Simulation summary

## incoming H atom adsorbed on Ru(0001) with 12.6 Si per nm² already on the surface, 1.59 nm² cell
RPBE//rev-vdW-DF2 results
remark: the same calculation in rev-vdW-DF2 missed its lab check on clean surfaces; an adsorbed state may be short-lived; the layer has a lower arrangement that the search missed; the search may have missed a lower arrangement of the layer; the clean surface's cell may differ in width
change in adsorption energy from the clean surface (positive if weaker): 0.03 eV